Calculated properties

We ran PBE+D3 on InAl3As4 (#215) (+1% uniaxial strain along [110]) and found that its calculated E_g is 1.23 eV.
We ran HSE06 on a freestanding sheet of BiSbSe3 and found that its calculated E_g is 1.10 eV.